Calculations on Al₂AsSb (010) (#26) (14.4 Å thick film) with r²SCAN yield a calculated band gap of 1.0 eV. Calculations on a freestanding sheet of Ni₂PTe₂ (#194) (2L) with HSE06+D3(BJ) yield a calculated band gap of 0.0 eV. Calculations on Ti₂Ge (10-10) (#189) (11.9 Å thick film) with r²SCAN yield a calculated band gap of 0.0 eV. Calculations on Cu₂SiSSe₂ (#36) with HSE06 yield a calculated band gap of 2.0 eV.